At the r²SCAN+rVV10 level, Tm₂InTe in Cmcm (remark: 4f moments left out) shows a magnetic moment of 0.00 μB/atom.
According to HSE06, Ca₂VO₃ in P3̄m1 has a magnetic moment of 0.00 μB/atom.
According to r²SCAN, ScCoC2 in P4/nmm has a magnetic moment of 0.00 μB/atom.
According to HSE06, K₂GeSiS₄ in Pmn2₁ has a magnetic moment of 0.00 μB/atom.
At the PBE0 level, Li₃TaO₄ in Pmn2₁ shows a magnetic moment of 0.00 μB/atom.
At the HSEsol level, CsKNaTlF₆ in P1̄ shows a magnetic moment of 0.00 μB/atom.
According to r²SCAN+U, MgW₅O₁₆ in Pc has a magnetic moment of 0.00 μB/atom.
According to r²SCAN, HfTiO₄ in C2/m has a magnetic moment of 0.00 μB/atom.
At the r²SCAN level, Rb₃W₂O₈ in P2/c (remark: the magnetic order is undecided) shows a magnetic moment of 0.08 μB/atom.
According to r²SCAN, Hf₂Ta₂B₂C₃ in P6̄m2 has a magnetic moment of 0.00 μB/atom.
According to r²SCAN, Ta₂CoRu in Fm3̄m has a magnetic moment of 0.56 μB/atom.
According to HSE06, LiCuZnTe₂ in P3m1 has a magnetic moment of 0.00 μB/atom.
According to r²SCAN, CaRhO3 in P21/m (remark: the magnetic order is undecided) has a magnetic moment of 0.20 μB/atom.
At the r²SCAN+rVV10 level, LiIn₂GaSb₂Te₂ in P4̄m2 shows a magnetic moment of 0.00 μB/atom.
According to r²SCAN, PrRu₂Si₂ in I4/mmm (remark: 4f moments left out) has a magnetic moment of 0.00 μB/atom. As measured, it has a saturation moment per atom of 0.538 μB (bulk magnetization).
At the r²SCAN+rVV10 level, Rb₂PtP₂ in Cmcm shows a magnetic moment of 0.00 μB/atom.
At the r²SCAN level, Na₃Lu₄YAg₂O₁₀ in R3̄m shows a magnetic moment of 0.00 μB/atom.
At the r²SCAN level, Zr₄BN in C2/m shows a magnetic moment of 0.00 μB/atom.
According to r²SCANh, B20 RuGe in P213 has a magnetic moment of 0.00 μB/atom.
At the r²SCAN level, PbZnO₂ in P3̄m1 shows a magnetic moment of 0.00 μB/atom.
According to r²SCAN, Au9Ti24N16 in Cm (remark: the magnetic order is undecided) has a magnetic moment of 0.09 μB/atom.
At the HSEsol level, Mg₁₃Cd₇Zn₁₄SiSe₃₅ in P1 shows a magnetic moment of 0.00 μB/atom.
According to r²SCAN, Mg₂SnSiN₄ in I4̄2m has a magnetic moment of 0.00 μB/atom.
According to r²SCAN+rVV10, Na₃CuSc₂In₂S₈ in P2/m has a magnetic moment of 0.00 μB/atom.